Hf2TiS6, sheet
functional: DFT (LDA)
ionization energy: 6.21 eV

CoCu [No. 156], -1% biaxial strain in the (0001) plane
functional: MEAM (force field)
average volume per atom: 11.4 Å³/atom

Hf2ZrMoO8 [No. 38]
functional: mBJ
direction-averaged hole mass m_h (harmonic mean): 2.190 m_e
maximum site-projected spin moment: 1.782 μ_B

MnCoSe [No. 216], on the lattice of MnCoTe
functional: DFT (LDA)
softest optical mode frequency at q = 0 (negative if unstable): 141.1 cm⁻¹